DFT results

compound; system; theory; Ge-F distance at the transition state (a bond that the reaction forms) [Å]; O-H distance at the transition state (a bond that the reaction forms) [Å]; Ge-H distance at the transition state (a bond that the reaction forms) [Å]; F-H distance at the transition state (a bond that the reaction breaks) [Å]; O-H distance at the transition state (a bond that the reaction breaks) [Å]; Ge-Ge distance at the transition state (a bond that the reaction breaks) [Å]
slab of Ge(110) whose top-layer atoms are each capped with one H; "etch step (*Ge)(*GeH)GeF2 + HF(g) + H2O(g) → (*Ge)GeF3 + *GeH2 + H2O(g) (HF breaking the Ge-Ge chain bond, with H2O as the proton's relay; once the site has reacted with 1 HF), simulation box with 1.36 nm² in-plane area"; r2SCAN+rVV10; 1.83; 1.02; 1.93; 1.49; 1.14; 3.13